Simulation summary

PBEsol predicts that the Pb₂SnSe₃(112̄0) surface (space group P3̄m1) (d_slab = 4.3 Å) has an electron affinity of 3.40 eV. When GaSe (phase not stated) is measured, the electron affinity is 3.35 eV. LDA predicts that an isolated sheet of γ-gallium selenide (space group R3m) (2 ML) has an electron affinity of 4.03 eV. r2SCAN gives the ScGa₂Al₃N₆(010) surface (space group C2/m) (d_slab = 13.4 Å) an electron affinity of 4.25 eV. HSE06@PBE gives the ordered GeS₀.₅Te₀.₅(112̄0) surface (space group R3m) (d_slab = 6.0 Å) an electron affinity of 3.99 eV. HSE06 predicts that an isolated sheet of boron nitride has an electron affinity of 1.00 eV. PBE gives the (11-20) surface of HgZnSeTe (space group R3m) (6.6 Å film) an electron affinity of 4.16 eV. PBEsol gives the ordered Hf₀.₅Ti₀.₅O₂(100) surface (space group Pmn2₁) (d_slab = 3.9 Å) an electron affinity of 3.34 eV. LDA gives the HInO₂(100) surface (space group Pmn2₁) (d_slab = 8.1 Å) an electron affinity of 4.85 eV. PBE gives the (010) surface of CaC2-II (space group C2/c) (8.2 Å film) an electron affinity of 3.29 eV. HSE06@PBE gives the Al₃PAs₂(100) surface (space group I4̄m2) (d_slab = 3.9 Å) an electron affinity of 3.46 eV. PBE predicts that the Ga₂AlAs₃(112̄0) surface (space group P3m1) (d_slab = 10.2 Å) has an electron affinity of 4.23 eV. LDA predicts that the tin carbide(112̄0) surface (space group P3m1) (d_slab = 3.6 Å) has an electron affinity of 4.09 eV. PBE predicts that the B1 magnesium sulfide(001) surface (d_slab = 10.4 Å) has an electron affinity of 2.60 eV. PBE+D3(BJ) predicts that an isolated sheet of chloromagnesite (magnesium chloride) (1-layer-thick film) has an electron affinity of 2.14 eV. LAK gives a (001)-cut slab of sodium hexafluoroarsenate (thickness: approx. 8 Å, indexing: ordered cell, substitution: Br for outermost F) an electron affinity of 4.10 eV. LDA predicts that a sheet of HfSSe (space group P2/m) (2 layers) has an electron affinity of 5.54 eV.